DFT results

RPA@PBEsol run on NiCo in No. 12 (remark: doubtful: it includes the strain energy of another functional's geometry) finished: energy difference ΔE with respect to the P4/nmm phase = 11.10 meV/atom